First-principles data

Crystal	System	Theory	Remark	Result
Si(111), with one F on each top Si atom	Zr atom (in Cl3Zr; bonded to 3 Cl, and to 2 F of the surface) of reacted ZrCl4 (split into Cl3FZr (with F from the slab, on F) and Cl (on Si)), coverage 0.87 per nm²	HSE06 ΔSCF on r2SCAN+rVV10 geometries	its lab check passed, but had no case like this; an idealized termination; its calibration, in a metal, may not carry over; other products may be lower; less sure, as electrons probably drifted into a level that the hole pulls down; less sure for a transition metal in a compound	Zr 3d5/2 BE (vs. E_vac of the adsorbate-free surface, one-point calibration to experiment) 188.83 eV
clean monoclinic ZrO2(-111) surface	surface Zr atom (bonded to 6 O and H; 1.1 Å below the adsorbate-free surface's top heavy atom) beside intact adsorbed SiH2(NEt2)2, adsorbed at an areal density of 0.75/nm²	PBEsol ΔSCF on r2SCAN+rVV10 geometries	its lab check passed, but had no case like this; its calibration, in a metal, may not carry over; less sure for a transition metal in a compound	Zr 3d5/2 BE (vs. E_vac of the adsorbate-free surface, one-point calibration to experiment) 186.46 eV
amorphous HfO2 with 6.7 OH per nm²	Zr atom (in Cl3Zr; bonded to 3 Cl, and to 2 O of the surface) of the adsorbed product of the step O-H* + ZrCl4 → O-ZrCl3* + HCl, coverage 0.84 per nm²	HSE06 ΔSCF on r2SCAN+rVV10 geometries	its lab check passed, but had no case like this; one small patch, and a learned potential made the glass; its calibration, in a metal, may not carry over; the product may have lower forms; less sure for a transition metal in a compound	Zr 3d5/2 BE (vs. E_vac of the adsorbate-free surface, one-point calibration to experiment) 186.45 eV
clean Mo(110)	Zr atom (bonded to 4 N) of intact adsorbed Zr(NEtMe)4, adsorbed at an areal density of 0.65/nm²	RPBE ΔSCF on r2SCAN+rVV10 geometries	its lab check passed, but had no case like this; its calibration, in a metal, may not carry over; less sure for a transition metal in a compound	E_B(Zr 3d5/2) (E_F = 0, calibrated to one experimental line) 179.93 eV
bare β-Si3N4(10-10)	Zr atom (in Cl2Zr; bonded to 2 Cl, and to 3 N of the surface) of reacted ZrCl4 (split into Cl2Zr (on N and Si) and 2 × Cl (on Si)), coverage 0.76 per nm²	r2SCAN ΔSCF on r2SCAN+rVV10 geometries	its lab check passed, but had no case like this; its calibration, in a metal, may not carry over; other products may be lower; less sure, as electrons probably drifted into a level that the hole pulls down; less sure for a transition metal in a compound	Zr 3d5/2 BE (vs. E_vac of the adsorbate-free surface, one-point calibration to experiment) 187.54 eV
bare (010)-oriented β-Ga2O3 surface	Zr atom (in Cl3Zr; bonded to 3 Cl, and to 3 O of the surface) of reacted ZrCl4 (split into Cl3Zr (on Ga and O) and Cl (on Ga)), adsorbed at an areal density of 0.73/nm²	PBEsol ΔSCF on r2SCAN+rVV10 geometries	its lab check passed, but had no case like this; the surface is metastable, as it has a lower form; its calibration, in a metal, may not carry over; other products may be lower; less sure for a transition metal in a compound	Zr 3d5/2 BE (vs. E_vac of the adsorbate-free surface, one-point calibration to experiment) 187.11 eV
hydroxylated α-Al2O3(0001) termination with 15.3 μ-OH/nm²	Zr atom (in C7H11NZr; bonded to N and 5 C, and to 3 O of the surface) of the adsorbed product of the step O-H* + O-Zr(C5H5)(NMe2)2* → (O)2Zr(C5H5)(NMe2)* + HNMe2 (earlier: ZrCp(NMe2)3 binds at O-H and loses NMe2 as HNMe2), adsorbed at an areal density of 0.73/nm²	PBEsol ΔSCF on r2SCAN+rVV10 geometries	its lab check passed, but had no case like this; its calibration, in a metal, may not carry over; the product may have lower forms; less sure for a transition metal in a compound	Zr 3d5/2 BE (vs. E_vac of the adsorbate-free surface, one-point calibration to experiment) 185.15 eV